Calculated properties

PBE gives Zr2AuCuSi4 (space group P-4m2) a density of electronic states g(E) within roughly 0.2 eV on either side of the Fermi level of 0.423 states/eV per atom.

PBEsol gives RuCo3Si4 (space group No. 146) a density of electronic states g(E) within roughly 0.2 eV on either side of the Fermi level of 0.594 states/eV per atom, a spin polarization near E_F of -38.45 % and a maximum site-projected spin moment of 0.256 Bohr magnetons.

PBEsol predicts that cubic scandium nitride (uniaxial [110] strain of +1.2%) has a density of electronic states g(E) within roughly 0.2 eV on either side of the Fermi level of 0.029 states/eV per atom, an energy difference ΔE with respect to the unstrained lattice of 1.839 meV/atom and a uniaxial tensile stress (negative in compression) of 4.626 GPa.

PBEsol predicts that PdNiSi2 (space group No. 31) (lattice fixed to that of PdNiGe2) has a density of electronic states g(E) within roughly 0.2 eV on either side of the Fermi level of 0.278 states/eV per atom.

LDA predicts that W3SiC4 (space group No. 215) (lattice fixed to that of Sn3SiC4) has a density of electronic states g(E) within roughly 0.2 eV on either side of the Fermi level of 0.589 states/eV per atom.

LDA gives Rh2AgCu3 (space group Pm) a density of electronic states g(E) within roughly 0.2 eV on either side of the Fermi level of 0.805 states/eV per atom.

r²SCAN gives TaNbW5Mo (space group No. 160) (remark: doubtful) a density of electronic states g(E) within roughly 0.2 eV on either side of the Fermi level of 0.361 states/eV per atom.

LDA gives HfZrMo2C4 (space group No. 12) ((001) plane strained biaxially by -2.4%) a density of electronic states g(E) within roughly 0.2 eV on either side of the Fermi level of 0.296 states/eV per atom.

PBEsol gives BaPtIn (space group No. 187) a density of electronic states g(E) within roughly 0.2 eV on either side of the Fermi level of 0.731 states/eV per atom and a mean Fermi speed of 4.486 10⁵ m/s.

PBE gives PdNi3Ge4 (space group Pm) (at 3 GPa) a density of electronic states g(E) within roughly 0.2 eV on either side of the Fermi level of 0.332 states/eV per atom.

LDA predicts that cesium-I ((111) plane strained biaxially by +3%) has a density of electronic states g(E) within roughly 0.2 eV on either side of the Fermi level of 1.264 states/eV per atom and a mean Fermi speed of 5.399 10⁵ m/s.

PBEsol predicts that Fe2PtNi5 (space group No. 123) has a density of electronic states g(E) within roughly 0.2 eV on either side of the Fermi level of 0.806 states/eV per atom, a spin polarization near E_F of -60.15 % and a maximum site-projected spin moment of 2.917 Bohr magnetons.

LDA predicts that Y3Ti3Al2C2 (space group No. 99) ((100) plane strained biaxially by +1.5%) has a density of electronic states g(E) within roughly 0.2 eV on either side of the Fermi level of 0.711 states/eV per atom.

PBEsol predicts that HfW2MoN4 (space group No. 164) has a density of electronic states g(E) within roughly 0.2 eV on either side of the Fermi level of 0.345 states/eV per atom.

LAK gives NbMo2CrN4 (space group No. 164) a density of electronic states g(E) within roughly 0.2 eV on either side of the Fermi level of 0.443 states/eV per atom.

PBE gives GaTaCGe (space group P3m1) (on the lattice of GaVCGe) a density of electronic states g(E) within roughly 0.2 eV on either side of the Fermi level of 0.385 states/eV per atom.

LDA predicts that CoNiSi (space group No. 156) has a density of electronic states g(E) within roughly 0.2 eV on either side of the Fermi level of 0.715 states/eV per atom.

PBEsol gives Ag3In3Bi2 (space group Pm) (at 3 GPa) a density of electronic states g(E) within roughly 0.2 eV on either side of the Fermi level of 0.374 states/eV per atom.

r²SCAN predicts that ScNi5 (space group No. 191) has a density of electronic states g(E) within roughly 0.2 eV on either side of the Fermi level of 0.747 states/eV per atom, a spin polarization near E_F of -53.27 % and a maximum site-projected spin moment of 0.541 Bohr magnetons.

LDA predicts that Fe2CoNi (space group No. 10) (uniaxial [010] strain of +2%, laterally clamped) has a density of electronic states g(E) within roughly 0.2 eV on either side of the Fermi level of 0.959 states/eV per atom, a mean Fermi speed of 2.781 10⁵ m/s, a spin polarization near E_F of -67.58 % and a maximum site-projected spin moment of 2.704 Bohr magnetons.

PBEsol gives ε-Cu3Sn (space group No. 59) a density of electronic states g(E) within roughly 0.2 eV on either side of the Fermi level of 0.271 states/eV per atom.

r²SCAN gives Zr5CN4 (space group No. 12) ((100) plane strained biaxially by +3%) a density of electronic states g(E) within roughly 0.2 eV on either side of the Fermi level of 0.285 states/eV per atom, an energy difference ΔE with respect to the unstrained lattice of 33.29 meV/atom and a half-trace of the in-plane stress tensor (compression negative) of 14.10 GPa.

PBEsol gives ThCu2 (space group No. 191) a density of electronic states g(E) within roughly 0.2 eV on either side of the Fermi level of 0.687 states/eV per atom and a mean Fermi speed of 4.116 10⁵ m/s.

r2SCAN+rVV10 predicts that SnIn2Te4 (space group No. 166) has a density of electronic states g(E) within roughly 0.2 eV on either side of the Fermi level of 0.283 states/eV per atom.

LDA predicts that Li2AgBi (space group No. 216) (uniaxial [001] strain of +1.5%) has a density of electronic states g(E) within roughly 0.2 eV on either side of the Fermi level of 0.076 states/eV per atom.

PBEsol gives RuNiCu3 (space group No. 107) (-2.4% equibiaxial strain in (110), other strain components zero) a density of electronic states g(E) within roughly 0.2 eV on either side of the Fermi level of 0.941 states/eV per atom, an energy difference ΔE with respect to the unstrained lattice of 20.37 meV/atom and a half-trace of the in-plane stress tensor (compression negative) of -12.11 GPa.

LDA predicts that ordered Sn0.5Ge0.25Si0.25 (space group No. 156) has a density of electronic states g(E) within roughly 0.2 eV on either side of the Fermi level of 0.149 states/eV per atom.

PBE predicts that PtSi (space group Pm-3m) (on the lattice of CoSi) has a density of electronic states g(E) within roughly 0.2 eV on either side of the Fermi level of 0.214 states/eV per atom, a mean Fermi speed of 11.84 10⁵ m/s, a G_VRH of 74.96 GPa, a modulus of elasticity (Hill average) of 217.0 GPa, a c11 of 688.9 GPa and a c12 of 683.3 GPa.

PBEsol predicts that Hf2MoCN2 (space group No. 156) (lattice fixed to that of Ti2MoCN2) has a density of electronic states g(E) within roughly 0.2 eV on either side of the Fermi level of 0.303 states/eV per atom.

LDA predicts that FeCoPt (space group I4mm) (on the lattice of FeCoNi) has a density of electronic states g(E) within roughly 0.2 eV on either side of the Fermi level of 1.591 states/eV per atom, a mean Fermi speed of 2.944 10⁵ m/s, a spin polarization near E_F of 24.74 % and a maximum site-projected spin moment of 0.853 Bohr magnetons.

revPBE predicts that Fe3Co4 (space group No. 166) has a density of electronic states g(E) within roughly 0.2 eV on either side of the Fermi level of 1.590 states/eV per atom.

LAK predicts that ThIr2Si2 (space group No. 129) has a density of electronic states g(E) within roughly 0.2 eV on either side of the Fermi level of 0.454 states/eV per atom.